Co<sub>3</sub>Ga<sub>2</sub>GeSn (C2/c) was studied in HSE06 hybrid DFT, where its theoretical band-gap energy equals 0.0 eV.
Within DFT (PBEsol), PbTe2 (Pa-3) (remark: doubtful: the gap is so narrow that the bands may be crossed or inverted) is found to have a theoretical band-gap energy of 0.1 eV.
Within HISS+SOC, CsO3Br (R3m) is found to have a theoretical band-gap energy of 6.6 eV.
Hf<sub>2</sub>Ni<sub>2</sub>Ti(0 0 1) (Immm) (4.2 Å thick film) was studied in PBEsol+DMFT, where its theoretical band-gap energy equals 0.0 eV.